Compound	Space group	Functional	Remark	Result	measured
Ga1 Rh2 Y1	Fm-3m	r²SCAN	-	mean Bader basin volume (Y) 12.7 Å³; mean Bader basin volume (Rh) 19.4 Å³; mean Bader basin volume (Ga) 14.3 Å³	-
C1 K2 O7 P1 Sc1	P21/m	r²SCAN	-	distance to the next valence band 0.00 eV	-
B5 O10 Tb1 Zn1	P21/c	r2SCAN shifted to the HSE06 gap	4f levels left out	onset of direct absorption at 1 per μm 7.76 eV; computed onset above band gap 0.48 eV; onset of direct absorption at 10 per μm 8.26 eV; direct absorption at 589 nm 0.00 per μm; efficiency of an ideal solar cell 0.5 μm thick by direct absorption 0.0 %	-
Ce1 Na2 Se4 Sn1	P2/m	r2SCAN+rVV10	-	electrons per atom (filled shells, Se 4p) 4.7; band centre from the Fermi level (filled shells, Se 4p) -2.48 eV	-
Al1 Ni3 Si1	C2/m	r²SCAN	-	states at the Fermi level 0.43 per eV per atom	-
Mg1 Nb1 O6 Te1	P-31c	r²SCAN	-	nearest neighbours (Nb–O) 2.01 Å; nearest neighbours (Te–O) 2.02 Å; nearest neighbours (Mg–O) 2.18 Å	-
Al1 Pd6 W1	P4/mmm	r²SCAN	-	nearest neighbours (Pd–Pd) 2.73 Å; nearest neighbours (W–Pd) 2.73 Å; nearest neighbours (Pd–Al) 2.74 Å	-
BaRuZn3	Pm-3m	r²SCAN	-	shear modulus 27.3 GPa; Young's modulus 72.3 GPa; Poisson ratio 0.32; density 6.27 g/cm³; hydrostatic bulk modulus 68.6 GPa; universal anisotropy index 4.3	-
Cr1 Mo1 V2	P4/mmm	r²SCAN	-	mean interband ε2 from 800 to 2500 nm 39	-
Y2Rh5Sb3	Cmc21	r²SCAN	-	electrons per atom (filled shells, Sb 5p) 3.3; band centre from the Fermi level (filled shells, Sb 5p) -4.20 eV	-
Cu4 Ru1 Sc5	P4/mmm	r²SCAN	-	states at the Fermi level 0.65 per eV per atom	-
YMg3Co	P21/m	r²SCAN	metallic, and in good metals electrons carry most of the heat	bulk over shear modulus 2.56; longitudinal sound speed 4.50 km/s; transverse sound speed 2.28 km/s; mean sound speed 2.56 km/s; Debye temperature 274 K; minimum lattice thermal conductivity 0.65 W/(m K)	-
Al8 Eu1 Mn4	I4/mmm	r²SCAN	-	permittivity at 633 nm (ε1) 0.69; permittivity at 633 nm (ε2) 15	-
Mo4 O15 Y2	P21/c	r²SCAN	-	gap slope with pressure 10.0 meV/GPa; computed gap slope with log volume -0.43 eV; computed least direct gap slope with log volume 0.47 eV; hydrostatic bulk modulus 43.3 GPa	-
Al3 Ba3 P5	R-3c	r2SCAN+rVV10	-	hole mass (in the ab plane) 1.6 m_e; hole mass (along c) 2.4 m_e	-
zincblende ZnSe	F-43m	r²SCAN	-	bulk over shear modulus 2.16; longitudinal sound speed 4.47 km/s; transverse sound speed 2.39 km/s; mean sound speed 2.67 km/s; Debye temperature 280 K; minimum lattice thermal conductivity 0.64 W/(m K)	longitudinal speed of sound 4.37 km/s, transverse speed of sound 2.46 km/s, Debye temperature 273 K